First-principles data

r2SCAN gives Nb_Hf–Sr_Hf in monoclinic HfO₂ (space group P2₁/c, no. 14) (net charge -1 e) a mean Bader charge on 2 O atoms at 3.2 Å from the defect centre of -1.34 e, a net atomic charge from Bader analysis for one O atom 3.4 Å from the center of the defect of -1.32 e, a net atomic charge from Bader analysis for one O atom 3.6 Å from the center of the defect of -1.34 e, a net atomic charge from Bader analysis for one Hf atom 3.7 Å from the center of the defect of 2.62 e, a net atomic charge from Bader analysis for one O atom 3.8 Å from the center of the defect of -1.33 e and a net atomic charge from Bader analysis for one O atom 4.0 Å from the center of the defect of -1.35 e.